Simulation summary

[DFT (r2SCAN)] MnNi3Al2(10-10) in P-3m1, NiAl-terminated, with MnNi beneath: E_vac − E_F = 4.54 eV
[r2SCAN+rVV10] La5YP6(131) in C2/m, La5YP6-terminated, with La5YP6 beneath: E_vac − E_F = 3.84 eV
[DFT (r2SCAN)] C15 ScFe2(110), ScFe-terminated, with Fe beneath: E_vac − E_F = 3.48 eV
[DFT (r2SCAN)] MgCu2-type BaPd2(111), Ba-terminated, with 3 Pd beneath: E_vac − E_F = 1.82 eV
[DFT (r2SCAN)] calcium metal(100) in Im-3m, Ca-terminated, with Ca beneath: E_vac − E_F = 2.79 eV [measured: Ca (Fm-3m): work function 2.8 eV (polycrystal)]
[DFT (r2SCAN)] LaSi10(11-20) in P6_3/mmc, terminated by 2 Si, with Si beneath: E_vac − E_F = 4.43 eV
[DFT (r2SCAN)] SrPtIn4 in Cmcm, (010) surface, ending in half a plane of In over In: E_vac − E_F = 4.05 eV
[r2SCAN+rVV10] C12H24MgO2(001) in P-1, H-terminated, with H2C beneath: E_vac − E_F = 1.90 eV
[DFT (r2SCAN)] La8CoRuRh2(010) in P2/m, terminated by half a plane of La2Rh, with La2Co beneath: E_vac − E_F = 2.74 eV
[DFT (r2SCAN)] Y2In(10-10) in P6_3/mmc, YIn-terminated, with 2 Y beneath: E_vac − E_F = 3.53 eV
[DFT (r2SCAN)] AgAu3Zn2 in Cmmm, (010) surface, ending in AgAu over Zn: E_vac − E_F = 4.75 eV
[DFT (r2SCAN)] Zr8Sn(100) in I4/mmm, terminated by half a plane of Zr2Sn, with 3 Zr beneath: E_vac − E_F = 3.71 eV
[DFT (r2SCAN)] MoP in I41md, (103) surface, ending in Mo over MoP: E_vac − E_F = 4.37 eV
[DFT (r2SCAN)] Ca2Pd3Ge(01-12) in R-3m, PdGe-terminated, with Ca beneath: E_vac − E_F = 4.02 eV
[DFT (r2SCAN)] Ho2Au2Sn(001) in P4_2/mnm, terminated by half a plane of Au, with Sn beneath: E_vac − E_F = 4.41 eV
[DFT (r2SCAN)] Mn8N(110) in I4/mmm, Mn-terminated, with 2 Mn beneath: E_vac − E_F = 4.33 eV